DFT results

| Compound | Space group | System | Functional | Remark | Result | measured |
|---|---|---|---|---|---|---|
| tantalum tin selenide (TaSn2Se6) | - | two-dimensional crystal | vdW-DF3-opt2 | - | density of states within about 0.4 eV of the Fermi energy 0.276 states/eV per atom | - |
| CsLi2BiBr6 | R-3 | Ge substituting for Bi, 1 in 4 | DFT-HSE06 | - | computed largest Eg near the Fermi energy 2.414 eV; computed occupied-unoccupied gap 0.863 eV; total magnetization of the cell 1 Bohr magnetons; maximum site-projected spin moment 0.248 Bohr magnetons | - |
| zinc blende CdS | F-43m, cubic | - | DFT-PBEsol | - | optical anisotropy Δn (ne − no) 0.000 | CdS (P63mc): size of the birefringence = 0.017 (single crystal, at 1400 nm) |
| In2GaBNP3 | P1, triclinic | - | TPSS | doubtful: it includes the strain energy of another functional's geometry | enthalpy of formation -0.1 eV per atom | - |
| yttrium gold telluride (Y5AuTe4) | I4/m, tetragonal | (001) slab, 9.1 Å film | DFT-PBEsol | - | density of states within about 0.2 eV of the Fermi energy 0.699 states/eV per atom | - |
| OsHCl6 | C2/m, monoclinic | - | mBEEF | - | net spin moment 0.4 μB/atom | - |
| IrPTe | P213 | (001) surface, 15.1 Å film | DFT-PBEsol | - | computed lowest direct band-gap energy E_dir 0.415 eV | - |
| Mn-Ru-In-Sn compound MnRuIn2Sn2 | P4212, tetragonal | - | DFT-PBEsol | - | density of states within about 0.4 eV of the Fermi energy 0.593 states/eV per atom; spin polarisation in the vicinity of the Fermi level -14.78 %; maximum site-projected spin moment 2.842 Bohr magnetons; formation energy referenced to the P4/mbm phases of RuInSn and MnInSn -21.06 meV per atom | - |